Formula; Case; Functional; Remark; Segregation energy at the most stable site, relative to an interstitial site in bulk Ru (negative = favorable segregation) [eV]
O at the Σ7 (21-30)[0001] symmetric tilt grain boundary in hcp Ru; one solute atom per 0.61 nm²; RPBE; the same calculation in r2SCAN missed its lab check; -1.88